intermetallic PdFe₄Co₄Ni [P4mm, #99] was studied in SevenNet-l3i5 (machine-learned potential), where its bulk modulus B_0 equals 203 GPa. intermetallic HfPd₂In [P4/mmm, #123] (uniaxial strain ∥ [100]: -1.5%) was studied in DFT-LDA, where its calculated energy gap equals 0.00 eV. Experiment gives unstrained HfPd2In (Heusler, Fm-3m) a band gap of 0 eV (a metal, no gap). Within MS1, MgAg₂GeSe₄ [P1, #1] is found to have an E_onset (α = 10 μm⁻¹) of 1.642 eV, a R at 589 nm of 24.10 %, a real refractive index (589 nm) of 2.712, an optical constant k at λ = 589 nm of 0.716, a real refractive index (193 nm) of 2.233 and an optical constant k at λ = 193 nm of 1.775. scheelite SrWO4 [I41/a] (+4.5% shear strain between [001] and [100]) was studied in rMGGAC, where its electron effective mass equals 3.35 mₑ. Within SevenNet-l3i5 (machine-learned potential), intermetallic NbCrPt₆ [P4/mmm, #123] is found to have a formation enthalpy of -0.42 eV per atom. intermetallic Cr₂Co₃ [I4/mmm, #139] was studied in GGA-PBEsol (remark: doubtful), where its maximum local spin moment equals 0.364 μ_B. intermetallic MoPt₂ [Immm, #71] (P = 8 GPa) was studied in DFT-LDA, where its density of states N(E) averaged over approximately E_F ± 0.2 eV equals 0.586 states/eV per atom and its mean Fermi velocity ⟨v_F⟩ equals 5.560 10⁵ m/s. Fe2Ni [Cmcm] was studied in GGA-PBEsol, where its magnetic moment per atom equals 1.83 Bohr magnetons per atom. Within rVV10, nickel copper selenide (Ni₂CuSe₆) [C2/m, #12] is found to have a formation enthalpy of -0.17 eV per atom. Within GGA-PBEsol, Lu2Pt3PdGa2 [P3m1] is found to have a calculated energy gap of 0.00 eV. Within HSE12, NpH3 [P-3m1] (+3.6% biaxial strain in the (0001) plane) is found to have a magnetic moment per atom of 0.00 Bohr magnetons per atom. Within HSE06+D3, C₁₀H₄F₂O₂S [Pnma, #62] (P = 1.5 GPa) is found to have a calculated E_g (direct) of 4.574 eV and a reciprocal of the direction-averaged inverse hole effective mass of 6.658 mₑ.